compound & space group & method & ΔH$_{f}$ [eV atom⁻¹] \\
\hline
CaLaPd & Cmcm, no. 63 & vdW-DF-cx & -0.5 \\